Computed values

an O vacancy with added 2 H near the interface of Al2SiO5 on GaN(0001), 0.8 Å into the amorphous Al2SiO5 from interface 1, the Ga face, (0001), of GaN against Al2SiO5; HISS (remark: one site in one model; shallow levels aren't counted; the passivant doesn't stay bonded at the defect; its depth differs with its charge); thermodynamically stable charge state for E_F at the GaN valence band maximum 4 e; stable charge state for the Fermi level at the GaN conduction band minimum 2 e
Fe on Ga's site with added H near the interface of Al2O3 on GaN(0001), 3.4 Å from the Al2O3/Ga-face GaN(0001) interface (interface 1), on the GaN side; HISS (remark: one site in one model; shallow levels aren't counted; the passivant doesn't stay bonded at the defect; its depth differs with its charge); thermodynamically stable charge state for E_F at the GaN valence band maximum 1 e; stable charge state for the Fermi level at the GaN conduction band minimum 0.00 e
V_O–N pair near the SiO2/GaN heterointerface on the polar faces, a-SiO2/GaN(0001) Ga-face, interface 1, 0.7 Å into the a-SiO2; TASK (remark: one site in one model; shallow levels aren't counted); thermodynamically stable charge state for E_F at the GaN valence band maximum 0.00 e; stable charge state for the Fermi level at the GaN conduction band minimum -1 e
an N vacancy near the interface of Si3N4 on the polar faces of GaN, 1.8 Å into the amorphous Si3N4 from interface 2, the N face, (000-1), of GaN against Si3N4, at a site bonded to 3 Si; r2SCAN (remark: one site in one model; shallow levels aren't counted); thermodynamically stable charge state for E_F at the GaN valence band maximum 3 e; stable charge state for the Fermi level at the GaN conduction band minimum -1 e
a Ga vacancy near the interface of HfO2 on GaN(0001), 1.6 Å into the GaN from interface 2, the N face, (000-1), of GaN against HfO2, at a site bonded to 4 N; r2SCAN (remark: one site in one model; shallow levels aren't counted; the defect moves or rebonds away from this site; includes a wider rearrangement of the stack); thermodynamically stable charge state for E_F at the GaN valence band maximum 4 e; stable charge state for the Fermi level at the GaN conduction band minimum -3 e